Simulation summary

CBrAs [R3m], -1% biaxial strain in the (0001) plane by DFT-LDA => harmonic mean of the directional hole effective masses 0.673 m0, strain energy 0.686 meV atom⁻¹, average in-plane stress (tensile positive) -0.279 GPa
ordered In1.5Ga0.5NSb [No. 6] by r2SCAN meta-GGA => near-Fermi-level density of states (DOS, window half-width ≈ 0.2 eV) 0.214 states/eV per atom
SrIn4Ge3 [No. 123] by MS-PBEl => near-Fermi-level density of states (DOS, window half-width ≈ 0.2 eV) 0.453 states/eV per atom
TlLaIn2Cl6 [No. 146] by DFT (PBEsol) => lowest Γ-point phonon frequency excluding acoustic modes (imaginary reported as negative) 38.54 1/cm
V2CrN [No. 194] by r2SCAN meta-GGA (remark: doubtful: a missing or small moment may come from starting with too little spin, or none) => volume 10.8 Å^3/atom
chalcopyrite ZnSnAs2, +1.6% [110] uniaxial strain by r2SCAN meta-GGA => calculated E_g (direct) 0.245 eV [experimental value: unstrained ZnSnAs2 (chalcopyrite, I-42d): band gap 0.73 eV (at Γ)]
Y2CoMnCSi2 [No. 8], -3% [001] uniaxial strain by r2SCAN meta-GGA => volume 15.2 Å^3/atom
Zr2PtRu3Si4 [No. 115] by HISS+SOC => near-Fermi-level density of states (DOS, window half-width ≈ 0.2 eV) 0.424 states/eV per atom